Simulation summary

- neutral Pd atom interacting with a neutral Pt atom in vacuum, lowest electronic state found, relative to the separate atoms: scalar-relativistic LDA (remark: not checked against measurements) interatomic potential energy U(r) at r = 0.4 Å 8000.0 eV, interatomic potential energy U(r) at r = 0.45 Å 5546.5 eV, interatomic potential energy U(r) at r = 0.5 Å 3952.2 eV, interatomic potential energy U(r) at r = 0.6 Å 2158.5 eV, interatomic potential energy U(r) at r = 0.7 Å 1236.6 eV, interatomic potential energy U(r) at r = 0.8 Å 719.0 eV
- bare Cu(111), RuO4 adsorbed on a full inhibitor layer of acetic acid (bound by AcOH → C2H3O2* + ½ H2; 6.7 per nm²), 1.48 nm² cell: rev-vdW-DF2//r2SCAN+rVV10 (remark: not checked against measurements; the adsorbed precursor is ionized, so this holds only at about one per cell) molecular adsorption energy (negative if bound) -0.73 eV
- Pt(111)/wz-Al₀.₆₇Sc₀.₃₃N(0001)/Pt(111) heterostructure under short-circuit conditions, 8 cation planes thick, ordered alloy with zigzag chains of the rarer cation, fcc Pt strained to fit the film, abrupt single-domain model, with 1/3 N removed for each outermost cation at its top interface, polarized away from the top interface: LDA on r2SCAN+rVV10 geometries (remark: not checked against measurements) top-interface n-type SBH change from its stoichiometric value -0.21 eV
- Si–Si oxidation reaction between the ClO⁻ anion and the SiH(SiH₃)₂–SiH₃ molecular cluster model of silicon in water, 3 further explicit waters, etchant at 1 mol/L, one-step oxidation: DLPNO-CCSD(T)/CBS//B3LYP-D4 plus ωB97M-V/SMD solvation (remark: this method missed its lab check) Gibbs free energy of association of the separated reactants into the reactant complex at 25 °C 43.1 kJ mol⁻¹, Gibbs energy of the transition state relative to the separated reactants (2 Si-O bonds form, Si-Si breaks and O-Cl breaks, 25 °C) 56.3 kJ/mol, G_rel of the product complex (25 °C, reference: infinitely separated reactants) -439.7 kJ mol⁻¹
- cyclo[CH₂CH₂CH₂CH₂CH₂CH₂]* → cyclo[CH₂CH₂CH₂CH₂CH₂CH]* + H* on Rh(211): harmonic transition-state theory on r2SCAN+rVV10//rev-vdW-DF2 (remark: the same calculation in rev-vdW-DF2 missed its lab check on barriers; the slab's lower magnetic state isn't used) log10 of the forward rate coefficient in s⁻¹ at 200 °C 9.1, log10 of the forward rate coefficient in s⁻¹ at 300 °C 9.7, log10 of the forward rate coefficient in s⁻¹ at 400 °C 10.2, log10(k_rev/s⁻¹) at 300 °C, per site at unit coverages 6.3, log10 of the reactive sticking coefficient at 300 °C 0.0
- hydroxylated α-Al₂O₃(0001) slab carrying 15.3 bridging OH groups per square nanometer of surface, Br atom (bonded to Zr; accepting 2 H bonds from O; one of 4 alike) of intact adsorbed ZrBr4, coverage 0.73 per nm²: r2SCAN+rVV10 bond length d(Br-Zr) 2.66 Å, length of the shortest hydrogen bond accepted from O (H to acceptor) 2.47 Å, z coordinate relative to the highest non-hydrogen atom of the slab without adsorbate 2.8 Å
- RhAl [Pm3̄m]: PBEsol on rescaled r2SCAN geometries (remark: not checked against measurements) bulk ballistic conductance per unit area along [110] at 300 K 0.423 ×10¹⁵ S/m²
- otherwise H-terminated Si(001)-(2×1), reaction SiH3CH3(g) → SiH2CH3* + H* (dissociative adsorption; SiH2CH3 goes to the Ge atom and H to the Si atom) at the two atoms of one dimer (bare Si and bare Ge), 2.36 nm² cell: r2SCAN+rVV10 TS distance between the Si and Ge atoms that become bonded 2.80 Å, TS distance between the H and Si atoms that become bonded 1.57 Å, TS bond length of the Si–H bond that is cleaved 1.80 Å, νi(TS), lower bound 142 cm^-1
- amorphous In-Ga-Zn oxide (In:Ga:Zn = 3:1:2), O atom (bonded to 2 In and 2 Zn at 2.05 to 2.18 Å), defect-free, quenched sample 4: LAK on r2SCAN geometries (remark: such values missed their lab check; a learned potential made the glass) ¹⁷O quadrupolar coupling constant C_Q -1.49 MHz
- amorphous hydrogenated silicon carbonitride (a-SiCN:H) containing 21 at.% hydrogen (Si₄₆N₃₂C₂₆H₂₈ model), reaction Si-C + HF → Si-F + H-C of one molecule with one Si-C bond, at one 1.88 Å bond picked as typical, with the attacked Si bonded to 4 C, and the leaving C to 1 H and 3 Si at angles of 92°, 113° and 137° to the bond: PBE0-D3(BJ) on r2SCAN+rVV10 geometries (remark: the glass is a bond-switching model; this glass's gap and easiest reactions may be those of defects; the highest of 2 saddles) theoretical electronic gap of the cell at k = 0 in the transition state (TS) 4.58 eV
- In-Ga-Zn oxide (amorphous, 2:2:1 metal atomic ratio), O atom (bonded to 1 In and 2 Ga; 2.62 Å from the defect) at interstitial H (charge +1; as a hydroxyl; nearest metals Ga at 2.4 Å, Zn at 2.5 Å, Ga at 2.5 Å, Ga at 2.8 Å and In at 2.9 Å): LAK on r2SCAN geometries (remark: such values missed their lab check; a learned potential made the glass; includes a lasting rearrangement of the glass) ¹⁷O quadrupolar coupling constant C_Q 4.66 MHz
- neutral Lu atom interacting with a neutral Bi atom in vacuum, lowest electronic state found, classical scattering by the repulsive part of the potential, by centre-of-mass energy: scalar-relativistic ωB97M-V (remark: not checked against measurements) elastic momentum-transfer cross section Qm at 100 eV 6.03 Å², elastic momentum-transfer cross section Qm at 300 eV 3.90 Å², elastic momentum-transfer cross section Qm at 1000 eV 2.27 Å², elastic momentum-transfer cross section Qm at 3000 eV 1.32 Å²
- breakdown of CCCC already adsorbed on Al-terminated Al₃Ti(110) into CCC* and adsorbed C: RPBE//rev-vdW-DF2 (remark: not checked against measurements) ΔE_rxn (species adsorbed separately) -0.81 eV
- MoF₆* → MoF₅* + F* on Mo(110) precovered with 5.3 H/nm², 1.12 nm² cell: harmonic transition-state theory on r2SCAN+rVV10//rev-vdW-DF2 (remark: the same calculation in rev-vdW-DF2 missed its lab check on clean surfaces' barriers; any barrier to entering the layer is left out; DFT didn't follow the whole path; the saddle is mainly another motion than the bond's breaking; may be too fast, as any rise to the separated fragments isn't counted; further bonds break past the saddle) log10(reaction probability per collision from the gas) at 300 °C, site blocking by the layer ignored 0.0
- W2NiP3 [C2/m], r2SCAN structure, axes b < c < a: r2SCAN + Boltzmann transport with a constant mean free path (remark: this method missed its lab check; the bands' parts of the mean Hall coefficient nearly cancel, so unequal scattering could change even its sign) apparent carrier concentration from the magnitude of the mean Hall coefficient at 295 K 4.86 ×10²² cm⁻³, Hall mobility at 295 K divided by the mean free path in nm 0.584 cm2/V·s
- TiSi₂ [Fddd], substitutional phosphorus on the silicon site, with a the shortest axis and c the longest: DFT-PBEsol (remark: not checked against measurements) relative formation energy of P (most stable site = 0) under extreme Ti-rich conditions, at which a native defect forms at no energy cost 0.00 eV, relative formation energy of P (most stable site = 0) under extreme Si-rich conditions, at which a native defect forms at no energy cost 0.00 eV, ΔEf relative to the most stable P site (midpoint chemical potentials) 0.00 eV
- wurtzite Al0.67Sc0.33N with Si on 2.08% of the cation sites and C on 2.08% of the anion sites, stress-free, one quasi-random Al31Sc16SiCN47 cell: DFT-HSE06 (remark: not checked against measurements) lattice parameter a 3.265 Å, c 4.983 Å
- the gas-phase ligand exchange TiBr4 + BCl3 → TiBr3Cl + BBrCl2: ωB97X-D3(BJ) entropy change of the reaction at 298 K and 1 bar 24.1 J/(mol K), change in zero-point energy on reaction -0.3 kJ mol⁻¹
- the gas-phase dissociation ZrCp(OH) → ZrCp + OH: CCSD(T)//ωB97X-D3(BJ) (remark: not checked against measurements; a ground state's spin is unsure) bond strength (BDE, 0 K) 5.80 eV
- vapor-phase conversion of IrCl₃ and Zn(C₂H₅)₂ into Ir(C₂H₅)Cl₂ and Zn(C₂H₅)Cl by exchange of ligands: CCSD(T)//ωB97X-D3(BJ) (remark: not checked against measurements; a large T1 diagnostic; a species has a lower, rearranged form; strong spin-orbit coupling is left out) enthalpy of reaction at 298 K -179.1 kJ mol⁻¹
- interstitial O in a stack of amorphous Al2O3 between TiN(001) electrodes with 5.2 more O per nm², 9.0 Å from the electrode's outer plane at interface 2, in the amorphous Al2O3, 8.6×10¹³ per cm²: DFT-HSE06 (remark: one site in one model) q at EF of the electrode -2 e, number of electrons donated to the metal gate by the defect, Bader partitioning -0.64, nearest-neighbour distance of the O atom (O–Al) 1.73 Å, Bader charge of the O atom -1.70 e
- gaseous GaH3(AsH3), name: (arsine)trihydridogallium: ωB97M-V//ωB97X-D3(BJ) ΔE_relax (cation, neutral geometry → cation geometry) -1.07 eV
- the reaction MoO(NH3)Cl4* → MoO(NH2)Cl4* + H* on Mo/N-terminated β-Mo2N(001): harmonic transition-state theory on optB88-vdW//rev-vdW-DF2 (remark: the same calculation in rev-vdW-DF2 missed its lab check on barriers; a much lower path may exist) log10 of the forward rate coefficient in s⁻¹ at 200 °C -10.7, log10 of the forward rate coefficient in s⁻¹ at 300 °C -6.9, log10 of the forward rate coefficient in s⁻¹ at 400 °C -4.2, log10(k_rev/s⁻¹) at 300 °C, per site at unit coverages -5.5
- AlH(CH₃)₂Cl* → AlH(CH₃)Cl* + CH₃* on Al-terminated RuAl(100): optB88-vdW//rev-vdW-DF2 (remark: this method puts whole depositions too far uphill) ΔE_rxn (species adsorbed separately) -0.12 eV